With DFT (PBEsol), we obtain for LaMo2Ga2C (P4/mmm) (remark: without LO-TO splitting) a highest optical phonon frequency at Γ of 612 1/cm.
Calculations on AlNbO4 (F-43m, no. 216) (on the lattice of GaNbO4) with DFT (PBEsol) yield a calculated band gap E_g of 4.7 eV.
Calculations on Al2CoY (Cmcm, no. 63) (on the lattice of YPdAl2) with DFT (r2SCAN) yield a ρ(300 K) of 40 μΩ cm.
With HSEsol+SOC, we obtain for Cd4S3Te (Cm, no. 8) (-1% uniaxial strain along [100]) a calculated minimum direct band gap of 1.162 eV, an energy relative to the unstrained structure of 0.398 meV per atom and a uniaxial stress (tension positive) of -0.474 GPa.
Calculations on S2Sc2Te (Immm, no. 71) (+1.5% biaxial strain in the (100) plane) with TASK yield a calculated minimum direct band gap of 1.906 eV.
With LAK, we obtain for AgAlMgNi (F-43m, no. 216) a formation enthalpy of -0.1 eV per atom.
With DFT (r2SCAN), we obtain for AuGaV4 (Cmmm, no. 65) a mean density of states in a window of roughly ±0.2 eV centred on E_F of 1.096 states/eV per atom, a direction-averaged Drude plasma frequency of 3.474 eV and a directionally averaged resistivity–mean free path product of 10.83 10⁻¹⁶ Ω m².
Calculations on CuNb2Pt (C2/m, no. 12) with PBEsol+DMFT yield a maximum PM-phase persistent d-shell moment of 0.081 μ_B, a max. instantaneous d moment of 1.736 μ_B and a quasiparticle mass renormalization of 1.086.
Calculations on CdPd6V3Zn2 (Cmmm, no. 65) with SevenNet-0 (machine-learned potential) yield a formation enthalpy of -0.3 eV per atom.
Calculations on As2BaBi (C2/m, no. 12) with PET-OMat-S (machine-learned potential) yield a cell volume per atom of 33 Å3/atom.
Calculations on SrCd2O3 (Cmmm) with hybrid DFT (HSE06) yield a cell volume per atom of 16 Å3/atom.
Calculations on O4Sc4SiSn (Cmmm, no. 65) with DFT (PBEsol) yield a formation enthalpy of -2.4 eV per atom.
Calculations on Ba2SrNiO4 (C2/c) with DFT (PBEsol) yield a G_Hill of 38.71 GPa, a modulus of elasticity (Hill average) of 100.5 GPa, a maximum phonon frequency at Γ (simulation cell) of 612.7 1/cm, a maximum spin magnetic moment on a single atom of 1.232 μ_B, an excess enthalpy over a mechanical mixture of R-3c Ba3NiO4 and R-3c Sr3NiO4 of 15.58 meV per atom and a Poisson's ratio (Hill) of 0.298.
With DFT (PBEsol), we obtain for LuScTi4Co6 (I4/mmm) (remark: without LO-TO splitting) a highest optical phonon frequency at Γ of 299 1/cm.
With PET-MAD-S 1.6 (machine-learned potential), we obtain for CaCuP (P63/mmc) (remark: without LO-TO splitting) a highest optical phonon frequency at Γ of 292 1/cm.
Calculations on Ir4SrY (F-43m, no. 216) with DFT (r2SCAN) yield a Poisson's ratio (Hill) of 0.346, a longitudinal sound velocity v_l (polycrystalline) of 4.378 km s⁻¹, a transverse wave speed c_T in a polycrystalline solid of 2.124 km s⁻¹ and a Debye temperature derived from elastic moduli of 269.3 K.
Calculations on KLaRbTe4Y (P2/m, no. 10) with r²SCAN+D3(BJ)-ATM yield a calculated band gap E_g of 1.8 eV.
With MACE-MPA-0 (machine-learned potential), we obtain for CsNaNb2O6 (Pm, no. 6) a formation enthalpy of -2.5 eV per atom.
With DFT (PBEsol), we obtain for MgHgSiGeP4 (I-4) a bulk modulus K of 76 GPa.
With DFT (r2SCAN), we obtain for GeSi3 (P2/m) (-1.5% biaxial strain in the (010) plane) a lowest optical phonon frequency at Γ (imaginary shown as negative) of 80.64 1/cm.
With optPBE-vdW, we obtain for BaMnPF (P4/nmm) a formation enthalpy of -2.0 eV per atom.
With DFT (PBEsol), we obtain for BiO12Y6 (R-3, no. 148) (-1.5% biaxial strain in the (11-20) plane) a mean density of states in a window of roughly ±0.4 eV centred on E_F of 0.556 states/eV per atom, an energy relative to the unstrained structure of 4.719 meV per atom and a mean in-plane stress σ_∥ (positive = tensile) of -3.771 GPa.
Calculations on AgCuTi (I4mm, no. 107) (on the lattice of ZrAgCu) with PBEsol+SOC yield a magnetic moment of 0.2 μ_B/atom.
With DFT (PBEsol), we obtain for hexagonal GePd2 (+5.4% shear strain between [0001] and [11-20]) (remark: without LO-TO splitting) a highest optical phonon frequency at Γ of 260 1/cm.
With DFT (PBEsol), we obtain for AsBaO8PZr (Cm, no. 8) a cell volume per atom of 15 Å3/atom.
With WC, we obtain for YScGeO5 (C2/c) a calculated band gap E_g of 3.6 eV.
Calculations on Cu4S3Se5Si2Zn2 (P1, no. 1) with DFT (PBEsol) (remark: doubtful) yield a static dielectric constant of 11.
Calculations on Pb2MgSnTe4 (P4mm) with DFT (PBEsol) yield a G_Hill of 26.65 GPa, a modulus of elasticity (Hill average) of 66.92 GPa, an elastic tensor component C11 of 79.96 GPa, an elastic tensor component C12 of 47.38 GPa, an elastic tensor component C13 of 8.38 GPa and an elastic tensor component C33 of 122.3 GPa.
Calculations on Co2Si2Zr (I4/mmm, no. 139) with DFT (r2SCAN) yield a ρ(300 K) of 12 μΩ cm.
Calculations on HfPtRh2 (P4/mmm, no. 123) (on the lattice of HfRh2Ni) with DFT (PBEsol) yield a lowest optical phonon frequency at Γ (imaginary shown as negative) of 146.5 1/cm.
Calculations on GeNbTa (I4mm, no. 107) (on the lattice of TaNbSn) with SOGGA yield a mean density of states in a window of roughly ±0.2 eV centred on E_F of 0.534 states/eV per atom and a mean carrier speed at the Fermi energy of 4.605 10⁵ m/s.
With DFT-LDA, we obtain for W2SeS2Te (P1) (remark: doubtful: it includes the strain energy of another functional's geometry) a formation enthalpy of -0.6 eV per atom.